Computed values

| crystal | case | theory | remark | lattice thermal conductivity at 300 K (with only the defect's mass change) [W/(m K)] |
|---|---|---|---|---|
| beta-Ga$_2$O$_3$ | Se atom occupying an O lattice site, threefold O site, two Ga_oct neighbors, charge +2, off-center Se, free-carrier scattering neglected, 1e20 cm⁻³ defects, directional average | HSE06 (partly with r2SCAN force constants) + T-matrix and Boltzmann transport | the same calculation in r2SCAN missed its lab check on dopants that give free carriers | 15.3 |